hexagonal AuZr4N3 (space group P63/mmc, hexagonal)
functional: r²SCAN
bandwidth of hyperbolic dispersion: 0.00 eV
mean interband ε″ (800–2500 nm): 53

tetragonal SrMg3In4 (space group P4/mmm, tetragonal)
functional: r²SCAN
bandwidth of hyperbolic dispersion: 0.00 eV
mean interband ε″ (800–2500 nm): 53

hexagonal YHf2Zn6 (space group P6/mmm, hexagonal)
functional: r²SCAN
bandwidth of hyperbolic dispersion: 0.00 eV
mean interband ε″ (800–2500 nm): 27

MgPt3B (space group C2)
functional: r²SCAN
bandwidth of hyperbolic dispersion: 0.00 eV
mean interband ε″ (800–2500 nm): 42

tetragonal NbNi4Ge2 (space group P42/mnm, tetragonal)
functional: r²SCAN
bandwidth of hyperbolic dispersion: 0.00 eV
mean interband ε″ (800–2500 nm): 48

hexagonal Sc3Au2Al3 (space group P-62m, hexagonal)
functional: r²SCAN
bandwidth of hyperbolic dispersion: 0.00 eV
mean interband ε″ (800–2500 nm): 46

tetragonal Sc3Ir2Au (space group P4/mmm, tetragonal)
functional: r²SCAN
bandwidth of hyperbolic dispersion: 0.00 eV
mean interband ε″ (800–2500 nm): 37

monoclinic LaCoAl11 (space group C2/m, monoclinic)
functional: r²SCAN
bandwidth of hyperbolic dispersion: 0.00 eV
mean interband ε″ (800–2500 nm): 78

tetragonal BaPt2Bi2 (space group I4/mmm, tetragonal)
functional: r2SCAN+rVV10
bandwidth of hyperbolic dispersion: 0.00 eV
mean interband ε″ (800–2500 nm): 36

rhombohedral Sc4Pd2Pt (space group R-3m, rhombohedral)
functional: r²SCAN
bandwidth of hyperbolic dispersion: 0.00 eV
mean interband ε″ (800–2500 nm): 40

trigonal CaAg3Zn8 (space group P3m1, trigonal)
functional: r²SCAN
bandwidth of hyperbolic dispersion: 0.00 eV
mean interband ε″ (800–2500 nm): 69

hexagonal Y5MgAl3 (space group P63/mcm, hexagonal)
functional: r²SCAN
bandwidth of hyperbolic dispersion: 0.00 eV
mean interband ε″ (800–2500 nm): 36

Ti3Pt2In3 (space group P-62m)
functional: r²SCAN
bandwidth of hyperbolic dispersion: 0.00 eV
mean interband ε″ (800–2500 nm): 47

trigonal CaLaPd2Zn2 (space group P-3m1, trigonal)
functional: r²SCAN
bandwidth of hyperbolic dispersion: 0.00 eV
mean interband ε″ (800–2500 nm): 33

hexagonal Tm5Pt3 (space group P63/mcm, hexagonal)
functional: r²SCAN
bandwidth of hyperbolic dispersion: 0.00 eV
mean interband ε″ (800–2500 nm): 44

rhombohedral Hf5N4 (space group R-3m, rhombohedral)
functional: r²SCAN
bandwidth of hyperbolic dispersion: 0.00 eV
mean interband ε″ (800–2500 nm): 57

orthorhombic ZrNiZn2 (space group Cmcm, orthorhombic)
functional: r²SCAN
bandwidth of hyperbolic dispersion: 0.00 eV
mean interband ε″ (800–2500 nm): 36

rhombohedral Ba2Sr2Sn15 (space group R-3m, rhombohedral)
functional: r²SCAN
bandwidth of hyperbolic dispersion: 0.00 eV
mean interband ε″ (800–2500 nm): 57

tetragonal Sr2Pd3CuSb4 (space group P-4m2, tetragonal)
functional: r²SCAN
bandwidth of hyperbolic dispersion: 0.00 eV
mean interband ε″ (800–2500 nm): 30

tetragonal LaRhPdGa2 (space group P4/nmm, tetragonal)
functional: r²SCAN
bandwidth of hyperbolic dispersion: 0.00 eV
mean interband ε″ (800–2500 nm): 44

orthorhombic Y2Cu3Zn4 (space group Fmmm, orthorhombic)
functional: r²SCAN
bandwidth of hyperbolic dispersion: 0.00 eV
mean interband ε″ (800–2500 nm): 51

orthorhombic ordered LaTe0.2S0.8 (space group Immm, orthorhombic)
functional: r2SCAN+rVV10
bandwidth of hyperbolic dispersion: 0.00 eV
mean interband ε″ (800–2500 nm): 6.8

PtCu3Zn4 (space group Pmma)
functional: r²SCAN
bandwidth of hyperbolic dispersion: 0.00 eV
mean interband ε″ (800–2500 nm): 34

tetragonal YZrAu4Zn2 (space group P4/mmm, tetragonal)
functional: r²SCAN
bandwidth of hyperbolic dispersion: 0.00 eV
mean interband ε″ (800–2500 nm): 34